With transition-state theory on HSE06-D3(BJ)//r2SCAN+rVV10, we obtain for the reaction [C4H9S]* + MoO2Cl2 → Cl* + [C4H9S]MoO2Cl at a full inhibitor layer of butanethiol (bound by BuSH + OH* → C4H9S* + H2O; 4.1 per nm²), less one molecule per cell, on OH-terminated a-WO$_3$ (4.1 OH/nm²) as a model for tungsten native oxide (lateral cell area 1.46 nm², under 10 Pa of gas) (remark: not checked against measurements; from a constrained structure, not a true saddle; in the adsorbed product the ligand only bridges to the surface; one patch of a glass that a learned potential made; other bonds change too; the separated products may be too high; with estimated vibrations) a log10 of the site-normalized net reaction rate in s⁻¹ at 250 °C, with competing channels neglected of 0.5, a log10 of the site-normalized net reaction rate in s⁻¹ at 400 °C, with competing channels neglected of 0.2 and a log10 of the site-normalized net reaction rate in s⁻¹ at 550 °C, with competing channels neglected of 0.0.
With transition-state theory on optB88-vdW//r2SCAN+rVV10, we obtain for the reaction O-H* + Zr(NMe2)4 → O-Zr(NMe2)3* + HNMe2 (Zr(NMe2)4 = tetrakis(dimethylamido)zirconium) on methylated amorphous SiO2 (a model of SiOCH), with 2.8 Si-CH3 and 1.4 OH per nm² (1.45 nm² cell, gas at 10 Pa) (remark: r2SCAN+rVV10 missed its lab check on sticking probabilities; an upper limit; no saddle was found; one patch of a glass that a learned potential made; the slab may have a lower form) a log10 of the site-normalized net reaction rate in s⁻¹ at 150 °C, with competing channels neglected of 4.2, a log10 of the site-normalized net reaction rate in s⁻¹ at 250 °C, with competing channels neglected of 4.1, a log10 of the site-normalized net reaction rate in s⁻¹ at 350 °C, with competing channels neglected of 4.1 and a log10 of the site-normalized net reaction rate in s⁻¹ at 450 °C, with competing channels neglected of 4.1.